Computed values

* tetragonal YScAs (P4/nmm): r²SCAN average volume per atom 22.2 Å3/atom